Calculated properties

r2SCAN gives SrBiO2(NO3) in Cm a rms displacement at 298 K (Sr, a) of 0.103 Å, a rms displacement at 298 K (Sr, b) of 0.107 Å, a rms displacement at 298 K (Sr, c) of 0.097 Å, a rms displacement at 298 K (Bi, a) of 0.085 Å, a rms displacement at 298 K (Bi, b) of 0.104 Å and a rms displacement at 298 K (Bi, c) of 0.095 Å.
r2SCAN+U predicts that CoNiMg14O16 in Pmmm has a rms displacement at 298 K (Mg, a) of 0.063 Å, a rms displacement at 298 K (Mg, b) of 0.063 Å, a rms displacement at 298 K (Mg, c) of 0.063 Å, a rms displacement at 298 K (Ni, a) of 0.058 Å, a rms displacement at 298 K (Ni, b) of 0.057 Å and a rms displacement at 298 K (Ni, c) of 0.059 Å.
r2SCAN+U predicts that FePtSbO6 in P-31c has a rms displacement at 298 K (O, c) of 0.072 Å and a rms displacement at 298 K (O, perpendicular to c) of 0.067 Å.
r2SCAN predicts that D022 Pt3V has a rms displacement at 298 K (V, c) of 0.068 Å, a rms displacement at 298 K (V, perpendicular to c) of 0.067 Å, a rms displacement at 298 K (Pt, c) of 0.063 Å and a rms displacement at 298 K (Pt, perpendicular to c) of 0.061 Å.
r2SCAN gives β-K2SO4-type thallous selenate a rms displacement at 298 K (O, a) of 0.251 Å, a rms displacement at 298 K (O, b) of 0.229 Å and a rms displacement at 298 K (O, c) of 0.257 Å.
r2SCAN gives PtAgSr2O6 in P2_1/c a rms displacement at 298 K (Pt, a) of 0.071 Å, a rms displacement at 298 K (Pt, b) of 0.071 Å, a rms displacement at 298 K (Pt, c) of 0.068 Å, a rms displacement at 298 K (O, a) of 0.101 Å, a rms displacement at 298 K (O, b) of 0.106 Å and a rms displacement at 298 K (O, c) of 0.102 Å.
r2SCAN predicts that RbCd(NO2)3 in R3 has a rms displacement at 298 K (O, c) of 0.161 Å and a rms displacement at 298 K (O, perpendicular to c) of 0.159 Å.
r2SCAN+rVV10 gives 2H-NbS2 in P63/mmc a rms displacement at 298 K (Nb, c) of 0.098 Å, a rms displacement at 298 K (Nb, perpendicular to c) of 0.066 Å, a rms displacement at 298 K (S, c) of 0.092 Å and a rms displacement at 298 K (S, perpendicular to c) of 0.081 Å.